Calculations on gaseous AlMe2I (name: iododimethylaluminium) with G0W0@ωB97X-D3(BJ)//ωB97X-D3(BJ) (remark: not checked against measurements) yield a binding energy of occupied level 8, counted from the highest, with levels of like energy grouped of 20.9 eV, a binding energy of occupied level 9, counted from the highest, with levels of like energy grouped of 22.2 eV and a binding energy of occupied level 10, counted from the highest, with levels of like energy grouped of 22.2 eV.

With G0W0@ωB97X-D3(BJ)//ωB97X-D3(BJ), we obtain for gaseous SiOCl(OH) (name: chloro(hydroxo)oxosilicon) (remark: not checked against measurements) a binding energy of occupied level 8, counted from the highest, with levels of like energy grouped of 20.2 eV, a binding energy of occupied level 9, counted from the highest, with levels of like energy grouped of 26.7 eV, a binding energy of occupied level 10, counted from the highest, with levels of like energy grouped of 28.9 eV and a binding energy of occupied level 11, counted from the highest, with levels of like energy grouped of 33.2 eV.

Calculations on gaseous ZnMe(vinyl) (name: methyl(vinyl)zinc) with G0W0@ωB97X-D3(BJ)//ωB97X-D3(BJ) (remark: not checked against measurements) yield a binding energy of occupied level 8, counted from the highest, with levels of like energy grouped of 16.8 eV, a binding energy of occupied level 9, counted from the highest, with levels of like energy grouped of 18.7 eV, a binding energy of occupied level 10, counted from the highest, with levels of like energy grouped of 21.8 eV and a binding energy of occupied level 11, counted from the highest, with levels of like energy grouped of 23.8 eV.

With G0W0@ωB97X-D3(BJ)//ωB97X-D3(BJ), we obtain for gaseous GeH(vinyl) (name: hydrido(vinyl)germanium) (remark: not checked against measurements) a binding energy of occupied level 8, counted from the highest, with levels of like energy grouped of 24.4 eV.

Calculations on gaseous AlCl2(NCO) (name: dichloro(isocyanato)aluminium) with G0W0@ωB97X-D3(BJ)//ωB97X-D3(BJ) (remark: not checked against measurements) yield a binding energy of occupied level 8, counted from the highest, with levels of like energy grouped of 17.5 eV, a binding energy of occupied level 9, counted from the highest, with levels of like energy grouped of 19.1 eV, a binding energy of occupied level 10, counted from the highest, with levels of like energy grouped of 25.6 eV, a binding energy of occupied level 11, counted from the highest, with levels of like energy grouped of 29.2 eV and a binding energy of occupied level 12, counted from the highest, with levels of like energy grouped of 34.3 eV.

With G0W0@ωB97X-D3(BJ)//ωB97X-D3(BJ), we obtain for gaseous MgEt(OH) (name: ethyl(hydroxo)magnesium) (remark: not checked against measurements) a binding energy of occupied level 8, counted from the highest, with levels of like energy grouped of 19.6 eV, a binding energy of occupied level 9, counted from the highest, with levels of like energy grouped of 23.5 eV and a binding energy of occupied level 10, counted from the highest, with levels of like energy grouped of 29.1 eV.

With G0W0@ωB97X-D3(BJ)//ωB97X-D3(BJ), we obtain for gaseous GaMe2(SH) (name: dimethyl(sulfanyl)gallium) (remark: not checked against measurements) a binding energy of occupied level 8, counted from the highest, with levels of like energy grouped of 22.2 eV and a binding energy of occupied level 9, counted from the highest, with levels of like energy grouped of 26.0 eV.

Calculations on gaseous InH2(NMe2) (name: (dimethylamido)dihydridoindium) with G0W0@ωB97X-D3(BJ)//ωB97X-D3(BJ) (remark: not checked against measurements) yield a binding energy of occupied level 8, counted from the highest, with levels of like energy grouped of 15.2 eV, a binding energy of occupied level 9, counted from the highest, with levels of like energy grouped of 16.0 eV, a binding energy of occupied level 10, counted from the highest, with levels of like energy grouped of 19.7 eV, a binding energy of occupied level 11, counted from the highest, with levels of like energy grouped of 22.7 eV, a binding energy of occupied level 12, counted from the highest, with levels of like energy grouped of 24.3 eV and a binding energy of occupied level 13, counted from the highest, with levels of like energy grouped of 27.2 eV.

With G0W0@ωB97X-D3(BJ)//ωB97X-D3(BJ), we obtain for gaseous MeCHO (name: acetaldehyde) (remark: not checked against measurements) a binding energy of occupied level 8, counted from the highest, with levels of like energy grouped of 24.6 eV and a binding energy of occupied level 9, counted from the highest, with levels of like energy grouped of 32.5 eV.

Calculations on gaseous GeMe(OH) (name: hydroxo(methyl)germanium) with G0W0@ωB97X-D3(BJ)//ωB97X-D3(BJ) (remark: not checked against measurements) yield a binding energy of occupied level 8, counted from the highest, with levels of like energy grouped of 22.4 eV and a binding energy of occupied level 9, counted from the highest, with levels of like energy grouped of 30.5 eV.

With G0W0@ωB97X-D3(BJ)//ωB97X-D3(BJ), we obtain for gaseous AlMe2(tBu) (name: (tert-butyl)dimethylaluminium) (remark: not checked against measurements) a binding energy of occupied level 8, counted from the highest, with levels of like energy grouped of 14.9 eV, a binding energy of occupied level 9, counted from the highest, with levels of like energy grouped of 15.6 eV, a binding energy of occupied level 10, counted from the highest, with levels of like energy grouped of 17.9 eV, a binding energy of occupied level 11, counted from the highest, with levels of like energy grouped of 21.8 eV, a binding energy of occupied level 12, counted from the highest, with levels of like energy grouped of 22.1 eV and a binding energy of occupied level 13, counted from the highest, with levels of like energy grouped of 24.9 eV.

Calculations on gaseous GaMe2(OMe) (name: methoxodimethylgallium) with G0W0@ωB97X-D3(BJ)//ωB97X-D3(BJ) (remark: not checked against measurements) yield a binding energy of occupied level 8, counted from the highest, with levels of like energy grouped of 15.8 eV, a binding energy of occupied level 9, counted from the highest, with levels of like energy grouped of 21.5 eV, a binding energy of occupied level 10, counted from the highest, with levels of like energy grouped of 22.0 eV, a binding energy of occupied level 11, counted from the highest, with levels of like energy grouped of 22.2 eV, a binding energy of occupied level 12, counted from the highest, with levels of like energy grouped of 25.8 eV and a binding energy of occupied level 13, counted from the highest, with levels of like energy grouped of 29.9 eV.

With G0W0@ωB97X-D3(BJ)//ωB97X-D3(BJ), we obtain for gaseous ZnCl2(NHMe2) (name: dichloro(dimethylamine)zinc) (remark: not checked against measurements) a binding energy of occupied level 8, counted from the highest, with levels of like energy grouped of 15.3 eV, a binding energy of occupied level 9, counted from the highest, with levels of like energy grouped of 16.5 eV, a binding energy of occupied level 10, counted from the highest, with levels of like energy grouped of 16.9 eV, a binding energy of occupied level 11, counted from the highest, with levels of like energy grouped of 17.3 eV, a binding energy of occupied level 12, counted from the highest, with levels of like energy grouped of 17.4 eV and a binding energy of occupied level 13, counted from the highest, with levels of like energy grouped of 17.7 eV.

Calculations on gaseous AlH3(NCMe) (name: (acetonitrile)trihydridoaluminium) with G0W0@ωB97X-D3(BJ)//ωB97X-D3(BJ) (remark: not checked against measurements) yield a binding energy of occupied level 8, counted from the highest, with levels of like energy grouped of 30.6 eV.

Calculations on gaseous GaCl2(NMe2) (name: dichloro(dimethylamido)gallium) with G0W0@ωB97X-D3(BJ)//ωB97X-D3(BJ) (remark: not checked against measurements) yield a binding energy of occupied level 8, counted from the highest, with levels of like energy grouped of 14.3 eV, a binding energy of occupied level 9, counted from the highest, with levels of like energy grouped of 15.0 eV, a binding energy of occupied level 10, counted from the highest, with levels of like energy grouped of 15.6 eV, a binding energy of occupied level 11, counted from the highest, with levels of like energy grouped of 15.9 eV, a binding energy of occupied level 12, counted from the highest, with levels of like energy grouped of 16.9 eV and a binding energy of occupied level 13, counted from the highest, with levels of like energy grouped of 20.6 eV.

With G0W0@ωB97X-D3(BJ)//ωB97X-D3(BJ), we obtain for gaseous GaMe2(dmp) (name: (3-dimethylaminopropyl)dimethylgallium) (remark: not checked against measurements) a binding energy of occupied level 8, counted from the highest, with levels of like energy grouped of 13.3 eV, a binding energy of occupied level 9, counted from the highest, with levels of like energy grouped of 13.3 eV, a binding energy of occupied level 10, counted from the highest, with levels of like energy grouped of 13.9 eV, a binding energy of occupied level 11, counted from the highest, with levels of like energy grouped of 14.6 eV, a binding energy of occupied level 12, counted from the highest, with levels of like energy grouped of 15.2 eV and a binding energy of occupied level 13, counted from the highest, with levels of like energy grouped of 16.1 eV.

With G0W0@ωB97X-D3(BJ)//ωB97X-D3(BJ), we obtain for gaseous BHFCl (name: chlorofluoroborane) (remark: not checked against measurements) a binding energy of occupied level 8, counted from the highest, with levels of like energy grouped of 26.3 eV and a binding energy of occupied level 9, counted from the highest, with levels of like energy grouped of 38.7 eV.

With G0W0@ωB97X-D3(BJ)//ωB97X-D3(BJ), we obtain for gaseous SbClBr2 (name: dibromochloroantimony) (remark: not checked against measurements) a binding energy of occupied level 8, counted from the highest, with levels of like energy grouped of 13.7 eV, a binding energy of occupied level 9, counted from the highest, with levels of like energy grouped of 18.2 eV, a binding energy of occupied level 10, counted from the highest, with levels of like energy grouped of 24.4 eV and a binding energy of occupied level 11, counted from the highest, with levels of like energy grouped of 25.6 eV.

Calculations on gaseous Mg(NH2)(OtBu) (name: amido(tert-butoxo)magnesium) with G0W0@ωB97X-D3(BJ)//ωB97X-D3(BJ) (remark: not checked against measurements) yield a binding energy of occupied level 8, counted from the highest, with levels of like energy grouped of 15.1 eV, a binding energy of occupied level 9, counted from the highest, with levels of like energy grouped of 15.4 eV, a binding energy of occupied level 10, counted from the highest, with levels of like energy grouped of 15.5 eV, a binding energy of occupied level 11, counted from the highest, with levels of like energy grouped of 18.0 eV, a binding energy of occupied level 12, counted from the highest, with levels of like energy grouped of 22.1 eV and a binding energy of occupied level 13, counted from the highest, with levels of like energy grouped of 24.3 eV.

With G0W0@ωB97X-D3(BJ)//ωB97X-D3(BJ), we obtain for gaseous AlCl2(NH2) (name: amidodichloroaluminium) (remark: not checked against measurements) a binding energy of occupied level 8, counted from the highest, with levels of like energy grouped of 16.0 eV, a binding energy of occupied level 9, counted from the highest, with levels of like energy grouped of 17.1 eV, a binding energy of occupied level 10, counted from the highest, with levels of like energy grouped of 25.0 eV, a binding energy of occupied level 11, counted from the highest, with levels of like energy grouped of 25.3 eV and a binding energy of occupied level 12, counted from the highest, with levels of like energy grouped of 26.8 eV.

With G0W0@ωB97X-D3(BJ)//ωB97X-D3(BJ), we obtain for gaseous ZnO (name: zinc monoxide) (remark: not checked against measurements; spin-contaminated) a binding energy of occupied level 8, counted from the highest, with levels of like energy grouped of 27.2 eV and a binding energy of occupied level 9, counted from the highest, with levels of like energy grouped of 28.8 eV.

With G0W0@ωB97X-D3(BJ)//ωB97X-D3(BJ), we obtain for gaseous TeOF2 (name: difluorooxotellurium) (remark: not checked against measurements) a binding energy of occupied level 8, counted from the highest, with levels of like energy grouped of 16.8 eV, a binding energy of occupied level 9, counted from the highest, with levels of like energy grouped of 17.5 eV, a binding energy of occupied level 10, counted from the highest, with levels of like energy grouped of 21.4 eV, a binding energy of occupied level 11, counted from the highest, with levels of like energy grouped of 29.8 eV and a binding energy of occupied level 12, counted from the highest, with levels of like energy grouped of 37.2 eV.

Calculations on gaseous AlCl2(iPr-amd) (name: dichloro(N,N'-diisopropylacetamidinato)aluminium) with G0W0@ωB97X-D3(BJ)//ωB97X-D3(BJ) (remark: not checked against measurements) yield a binding energy of occupied level 8, counted from the highest, with levels of like energy grouped of 12.8 eV, a binding energy of occupied level 9, counted from the highest, with levels of like energy grouped of 12.9 eV, a binding energy of occupied level 10, counted from the highest, with levels of like energy grouped of 13.4 eV, a binding energy of occupied level 11, counted from the highest, with levels of like energy grouped of 14.0 eV, a binding energy of occupied level 12, counted from the highest, with levels of like energy grouped of 14.1 eV and a binding energy of occupied level 13, counted from the highest, with levels of like energy grouped of 14.7 eV.

With G0W0@ωB97X-D3(BJ)//ωB97X-D3(BJ), we obtain for gaseous SnH3(NEt2) (name: (diethylamido)trihydridotin) (remark: not checked against measurements) a binding energy of occupied level 8, counted from the highest, with levels of like energy grouped of 13.6 eV, a binding energy of occupied level 9, counted from the highest, with levels of like energy grouped of 14.3 eV, a binding energy of occupied level 10, counted from the highest, with levels of like energy grouped of 15.5 eV, a binding energy of occupied level 11, counted from the highest, with levels of like energy grouped of 15.9 eV, a binding energy of occupied level 12, counted from the highest, with levels of like energy grouped of 16.9 eV and a binding energy of occupied level 13, counted from the highest, with levels of like energy grouped of 19.3 eV.